DFT results

Q: What does r2SCAN+rVV10 give for the etch step (*N)2(*NH)SiCl + HF(g) + H2O(g) → (*N)2(*NH)SiF + HCl(g) + H2O(g) (HF replacing Cl, with H2O as the proton's relay) on β-Si3N4(0001) at surface densities of 6.0 Cl nm⁻² and 6.0 NH nm⁻² (computational cell spanning 1.50 nm² in the surface plane)?
A: The interatomic distance between the newly bonded Si and F atoms in the product is 1.60 Å.

Task: estimate the r2SCAN+rVV10 result for the etch step (*Si)2(*SiI)SiI + F2(g) → (*Si)2SiIF + *SiIF (F2 breaking the Si-Si dimer bond) on I-terminated Si(100)-(2×1) (one I per dimer atom) (computational cell spanning 1.18 nm² in the surface plane) (remark: a ligand bridges two atoms, which the equation doesn't show; includes the strain of a crowded layer).
Answer: r(Si–F) of the shorter new bond in the product 1.62 Å and d(Si-F) of the newly formed bond in the product, longer of two 1.72 Å